{"compound": "ScHf2NiCu2Al3", "space_group": "Amm2", "system": "neutral Sc vacancy, 36-atom cell", "method": "HSE06", "density of states within about 0.4 eV of the Fermi level [states/eV per atom]": 0.480}
{"compound": "tetragonal Hf2Pt9Sb", "space_group": "P4/mmm, tetragonal", "system": "neutral point defect V(Pt) (site 2 of 4), supercell of 24 atoms", "method": "WC", "density of states within about 0.4 eV of the Fermi level [states/eV per atom]": 0.427}
{"compound": "HfNi3Zn2", "space_group": "P-3m1", "system": "Cu substituting for Zn (next to 3 Hf, 8 Ni and 3 Zn), 1 in 12", "method": "HSE06", "density of states within about 0.4 eV of the Fermi level [states/eV per atom]": 0.446}
{"compound": "tetragonal Ba3Sr4", "space_group": "I4/mmm, tetragonal", "method": "vdW-DF3-opt2", "density of states within about 0.4 eV of the Fermi level [states/eV per atom]": 1.471}
{"compound": "trigonal Sr3Ti2AlO9", "space_group": "P-3m1, trigonal", "system": "point defect Hf(Ti), on 1 of 6 sublattice sites", "method": "HSE06", "density of states within about 0.4 eV of the Fermi level [states/eV per atom]": 0.310}
{"compound": "C15 LuRh2", "space_group": "Fd-3m", "method": "r²SCAN+rVV10", "density of states within about 0.4 eV of the Fermi level [states/eV per atom]": 0.666}
{"compound": "CaRh4P3", "space_group": "P4/mmm", "method": "rev-vdW-DF2", "density of states within about 0.4 eV of the Fermi level [states/eV per atom]": 0.383}
{"compound": "rhombohedral CaZrP2", "space_group": "R-3m, rhombohedral", "method": "r²SCAN+D3(BJ)-ATM", "density of states within about 0.4 eV of the Fermi level [states/eV per atom]": 0.132}
{"compound": "orthorhombic CaPd3Bi", "space_group": "Imma, orthorhombic", "method": "r2SCAN", "density of states within about 0.4 eV of the Fermi level [states/eV per atom]": 0.429}
{"compound": "orthorhombic Ni5SiSeS", "space_group": "Cmcm, orthorhombic", "method": "LDA", "density of states within about 0.4 eV of the Fermi level [states/eV per atom]": 0.557}
{"compound": "orthorhombic Mg4YAg", "space_group": "Pmma, orthorhombic", "method": "r²SCAN-L", "density of states within about 0.4 eV of the Fermi level [states/eV per atom]": 0.499}
{"compound": "hexagonal BaMg6Ga4", "space_group": "P-6m2, hexagonal", "system": "neutral point defect Mg(Ga) (9-fold site), supercell of 33 atoms", "method": "r²SCAN+SOC", "density of states within about 0.4 eV of the Fermi level [states/eV per atom]": 0.318}
{"compound": "Rh3InPbS2", "space_group": "R-3m", "system": "neutral Pb vacancy, 28-atom cell", "method": "MS2", "density of states within about 0.4 eV of the Fermi level [states/eV per atom]": 0.426}
{"compound": "rhombohedral PdZrF6", "space_group": "R-3, rhombohedral", "system": "neutral point defect V(Pd), supercell of 32 atoms", "method": "PBEsol", "density of states within about 0.4 eV of the Fermi level [states/eV per atom]": 0.380}
{"compound": "tetragonal ZrIr5P", "space_group": "P4/mmm, tetragonal", "system": "point defect Na(Zr), on 1 of 4 sublattice sites", "method": "r2SCAN", "density of states within about 0.4 eV of the Fermi level [states/eV per atom]": 0.651}
{"compound": "hexagonal Mn5Ni", "space_group": "P-62m, hexagonal", "method": "LDA", "density of states within about 0.4 eV of the Fermi level [states/eV per atom]": 1.278}
{"compound": "PtNiSi2", "space_group": "P21/m", "method": "OFR2", "density of states within about 0.4 eV of the Fermi level [states/eV per atom]": 0.311}
{"compound": "hexagonal Mg14CuAl", "space_group": "P-6m2, hexagonal", "system": "neutral point defect V(Mg) (next to 2 Cu and 10 Mg), supercell of 48 atoms", "method": "SG4", "density of states within about 0.4 eV of the Fermi level [states/eV per atom]": 0.362}
{"compound": "Ca2Pd3Sn2", "space_group": "R3m", "system": "neutral Sn vacancy (11-fold site), 28-atom cell", "method": "vdW-DF-C09", "density of states within about 0.4 eV of the Fermi level [states/eV per atom]": 0.488}
{"compound": "MoN", "space_group": "P63/mmc", "system": "Ta substituting for Mo (site 2 of 2), 1 in 16", "method": "PBEsol", "density of states within about 0.4 eV of the Fermi level [states/eV per atom]": 0.382}
{"compound": "orthorhombic RuCo5Al6", "space_group": "Cmmm, orthorhombic", "system": "point defect Ni(Co) (site 3 of 3), Ni doping level: 5%", "method": "PBEsol", "density of states within about 0.4 eV of the Fermi level [states/eV per atom]": 0.362}
{"compound": "ScIn", "space_group": "P4/mmm", "system": "Zr substituting for Sc, 1 in 16", "method": "r²SCAN+rVV10", "density of states within about 0.4 eV of the Fermi level [states/eV per atom]": 0.791}
{"compound": "cubic Ti3Sn", "space_group": "Pm-3m, cubic", "system": "point defect As(Sn), on 1 of 8 sublattice sites", "method": "LDA", "density of states within about 0.4 eV of the Fermi level [states/eV per atom]": 1.478}
{"compound": "6H-BaFeO3", "space_group": "P6_3/mmc, hexagonal", "method": "PBEsol", "density of states within about 0.4 eV of the Fermi level [states/eV per atom]": 0.258, "spin polarisation near the Fermi level [%]": -55.91, "largest spin moment on one atom [μB]": 3.419}
{"compound": "tetragonal SnGe3", "space_group": "I-42d, tetragonal", "system": "neutral point defect V(Ge) (next to 2 Ge and 2 Sn), supercell of 32 atoms", "method": "PBEsol", "density of states within about 0.4 eV of the Fermi level [states/eV per atom]": 0.230}
{"compound": "trigonal La3Pt2NiIn3", "space_group": "P31m, trigonal", "system": "neutral point defect Ni(i), supercell of 27 atoms", "method": "HISS", "remark": "doubtful: the average over energy may be far from the value at the Fermi level itself, and can even change the other way", "density of states within about 0.4 eV of the Fermi level [states/eV per atom]": 0.488}
{"compound": "TaNbC2", "space_group": "R3m", "system": "P substituting for C (site 3 of 8), 12.5% P", "method": "HSE06", "density of states within about 0.4 eV of the Fermi level [states/eV per atom]": 0.288}
{"compound": "tetragonal Ca2Zn4AlGe3", "space_group": "P-4m2, tetragonal", "system": "point defect Cd(Zn) (site 3 of 3), on 1 of 16 sublattice sites", "method": "HSE06", "density of states within about 0.4 eV of the Fermi level [states/eV per atom]": 0.162}
{"compound": "luzonite Cu3AsS4", "system": "point defect C(S), on 1 of 16 sublattice sites", "method": "PBEsol", "density of states within about 0.4 eV of the Fermi level [states/eV per atom]": 0.350}
{"compound": "trigonal PdNi2Ag3In9", "space_group": "P3m1, trigonal", "system": "neutral point defect V(Ni) (next to 3 Ag and 8 In), supercell of 45 atoms", "method": "HSE06", "density of states within about 0.4 eV of the Fermi level [states/eV per atom]": 0.250}
{"compound": "trigonal La3NiAl5", "space_group": "P31m, trigonal", "system": "point defect Si(Al) (9-fold site), on 1 of 15 sublattice sites", "method": "r²SCAN+rVV10+SOC", "density of states within about 0.4 eV of the Fermi level [states/eV per atom]": 0.589}
{"compound": "D019 Ni3In", "system": "point defect Ag(In), on 1 of 6 sublattice sites", "method": "HSE03", "remark": "doubtful: the cells may be in different spin or electronic states, so their differences needn't come from the stated change", "density of states within about 0.4 eV of the Fermi level [states/eV per atom]": 0.351, "spin polarisation near the Fermi level [%]": -29.42, "net spin moment of the cell [μB]": 12.2, "largest spin moment on one atom [μB]": 0.801}